Calculated properties

compound  space group  experimental value  theory  remark  result
Rb<sub>2</sub>PuSe<sub>3</sub>  C2/m  -  r²SCAN+rVV10  the magnetic order is undecided  maximum on-site magnetic moment 4.25 Bohr magnetons; net magnetization 0.24 T
Mn<sub>3</sub>Pd<sub>5</sub>  P4/mmm  Mn3Pd5 (orthorhombic, Cmmm): ordered moment = 3.4 μB (powder, for Mn, other of two inequivalent Mn sites, neutron diffraction)  DFT-r2SCAN  -  maximum on-site magnetic moment 4.14 Bohr magnetons; net magnetization 0.42 T; absolute spin polarisation at the Fermi level 12 %; energetic preference for ferromagnetism over the lowest-lying alternative ordering -115 meV per magnetic atom